Crystal  Space group  Method  Directionally averaged hole effective mass (harmonic mean) [m_e]
tetragonal Ca2KRbSb2  #99  HSE06  2.273